Simulation summary

- Sc4Hf3Os5 (space group P4/mmm): a learned potential, Reuss's bound at 300 K, on a structure that the potential relaxed and DFT didn't bulk modulus in the Reuss approximation at 300 K computed with a machine-learned force field 125.6 GPa
- Fe2OCl4 (space group No. 36), transition: Néel: r²SCAN+U+rVV10 fit to orders, mean field T_N^MF (total-energy mapping) 1114 K
- NaTl2MoF6 (space group Fm-3m): r²SCAN+U (remark: the magnetic order is undecided) magnetization 0.22 T, energetic preference for ferromagnetism over the lowest-lying alternative ordering 0.0 meV per magnetic atom
- Pd2CuAuBe (space group No. 129): DFT (r2SCAN) calculated E_gap 0.00 eV
- MnCuZn (space group No. 74): DFT-PBE net magnetic moment μ 0.00 μB/atom
- LiSmAs (space group No. 129): DFT-PBE (remark: 4f moments left out) net magnetic moment μ 0.00 μB/atom
- KMg2NiH8 (space group No. 164): DFT (r2SCAN) net magnetic moment μ 0.03 μB/atom
- SrPt (space group Fm-3m): DFT (r2SCAN) density 8.20 g cm⁻³, E_hull (compound itself excluded from the hull) 216 meV/atom, cohesion energy 4.42 eV atom⁻¹
- MgFeF6 (space group No. 102): DFT (r2SCAN) net magnetic moment μ 0.00 μB/atom
- Y4ScNi2Bi (space group No. 140): DFT (r2SCAN) ΔHf -0.49 eV atom⁻¹
- Ta2CCl2 (space group R-3m): r²SCAN+rVV10 ΔHf -1.06 eV atom⁻¹
- KBiTi2O6 (space group No. 51): DFT (r2SCAN) E_hull (compound itself excluded from the hull) -20 meV/atom
- CaPtZn2 (space group No. 63): DFT (r2SCAN) net magnetic moment μ 0.00 μB/atom
- Cs2MnSnTe4 (space group No. 70): r²SCAN+rVV10 G-modulus 6 GPa, E-modulus 16 GPa
- NaCrP2S6 (space group No. 43): DFT (r2SCAN) calculated min. direct gap 2.19 eV
- NaCaAgC4 (space group No. 160): DFT (r2SCAN) atomic volume 21.8 Å^3/atom
- Hg2AlCrF5 (space group No. 65): r²SCAN+U net magnetic moment μ 0.00 μB/atom
- BiRuF6 (space group No. 148): DFT (r2SCAN) F2 release energy 4.94 eV per molecule, first-stage gravimetric F2 release capacity 13.4 %
- NaBaRh (space group No. 63): r²SCAN+rVV10 atomic volume 33.7 Å^3/atom
- TlBiO2 (space group No. 13): r²SCAN+rVV10 density 9.27 g cm⁻³, E_hull (compound itself excluded from the hull) 11 meV/atom, cohesion energy 3.73 eV atom⁻¹
- LiMn2VO6 (space group No. 146): r²SCAN+rVV10 calculated E_gap 0.35 eV
- Cs3Au3As2 (space group No. 64): DFT (r2SCAN) net magnetic moment μ 0.00 μB/atom
- KCuMnSe2 (space group No. 66): DFT-PBE net magnetic moment μ 0.00 μB/atom
- Li3OsAl2 (space group No. 129): DFT (r2SCAN) ΔHf -0.27 eV atom⁻¹